Calculated properties

NiPd(11-20) [No. 187], 5.3 Å thick
functional: r²SCAN
net magnetic moment μ: 0.60 μB per atom

Ni<sub>4</sub>Pt(100) [No. 12], 3.6 Å thick
functional: GGA-PBEsol
net magnetic moment μ: 0.64 μB per atom

Co, thin film exposing the (0001) face, ~8 Å thick, outermost Co replaced by Cu
functional: RPBE
net magnetic moment μ: 0.78 μB per atom

CrCoS2Br2, sheet
functional: GGA-PBEsol
net magnetic moment μ: 0.50 μB per atom